Calculated properties

* gas-phase dissociative electron attachment e⁻ + SnMe2(tBu) → SnMe(tBu)⁻ + CH3: ωB97M-V//ωB97X-D3(BJ) (remark: not checked against measurements) thermochemical threshold energy at 0 K 0.86 eV
* gas-phase dissociative electron attachment e⁻ + AlCl2(OtBu) → AlCl(OtBu)⁻ + Cl: ωB97M-V//ωB97X-D3(BJ) (remark: not checked against measurements) thermochemical threshold energy at 0 K 3.08 eV
* gas-phase ion-pair formation e⁻ + GaF3(OMe2) → GaF2(OMe2)⁺ + F⁻ + e⁻: PBE0-D3(BJ)//ωB97X-D3(BJ) (remark: not checked against measurements) thermochemical threshold energy at 0 K 9.25 eV
* gas-phase dissociative electron attachment e⁻ + Ir(EtCp)(C2H4) → Ir(EtCp)⁻ + C2H4: B2GP-PLYP-D3(BJ)//ωB97X-D3(BJ) (remark: not checked against measurements) thermochemical threshold energy at 0 K 2.13 eV
* gas-phase dissociative electron attachment e⁻ + Si(tBu)Cl2 → SiCl2⁻ + tBu: ωB97M-V//ωB97X-D3(BJ) (remark: not checked against measurements) thermochemical threshold energy at 0 K 0.47 eV
* gas-phase ion-pair formation e⁻ + AlMe(NCO) → Al(NCO)⁺ + CH3⁻ + e⁻: r²SCAN-D4//ωB97X-D3(BJ) (remark: not checked against measurements) thermochemical threshold energy at 0 K 10.63 eV
* gas-phase dissociative ionization e⁻ + ZnMe(OSiMe3) → ZnMe⁺ + OSiMe3 + 2 e⁻: r²SCAN-D4//ωB97X-D3(BJ) (remark: not checked against measurements) thermochemical threshold energy at 0 K 11.87 eV
* gas-phase ion-pair formation e⁻ + PMe → P⁻ + CH3⁺ + e⁻: ωB97M-V//ωB97X-D3(BJ) (remark: not checked against measurements) thermochemical threshold energy at 0 K 11.75 eV
* the gas-phase ion-pair formation e⁻ + TiCl(NH3) → TiCl⁻ + NH3⁺ + e⁻: ωB97M-V//ωB97X-D3(BJ) (remark: not checked against measurements; a ground state's spin is unsure) thermochemical threshold energy at 0 K 9.98 eV
* the gas-phase dissociative ionization e⁻ + AlMe(NH2)2 → AlMe(NH2)⁺ + NH2 + 2 e⁻: r²SCAN-D4//ωB97X-D3(BJ) (remark: not checked against measurements) thermochemical threshold energy at 0 K 10.88 eV
* process e⁻ + Mn(CO)3 → Mn(CO)2⁻ + CO (DEA, gas phase): PBE0-D3(BJ)//ωB97X-D3(BJ) (remark: not checked against measurements; a ground state's spin is unsure) thermochemical threshold energy at 0 K 0.24 eV
* gas-phase dissociative electron attachment e⁻ + GeF4(PMe3) → GeF4⁻ + PMe3: ωB97M-V//ωB97X-D3(BJ) (remark: not checked against measurements) thermochemical threshold energy at 0 K -0.66 eV
* gas-phase dissociative electron attachment e⁻ + Hdmap → CH2NMe2 + CH3CHOH⁻, parent molecule: 1-dimethylamino-2-propanol: r²SCAN-D4//ωB97X-D3(BJ) (remark: not checked against measurements) thermochemical threshold energy at 0 K 3.49 eV
* electron-induced heterolytic cleavage YOF → YO⁺ + F⁻ in the gas phase: PBE0-D3(BJ)//ωB97X-D3(BJ) (remark: not checked against measurements) thermochemical threshold energy at 0 K 8.69 eV
* gas-phase dissociative electron attachment e⁻ + AsH2(iPr) → AsH2⁻ + iPr: PBE0-D3(BJ)//ωB97X-D3(BJ) (remark: not checked against measurements) thermochemical threshold energy at 0 K 1.20 eV
* gas-phase dissociative ionization e⁻ + GeCl2(OEt) → GeCl(OEt)⁺ + Cl + 2 e⁻: PBE0-D3(BJ)//ωB97X-D3(BJ) (remark: not checked against measurements) thermochemical threshold energy at 0 K 11.34 eV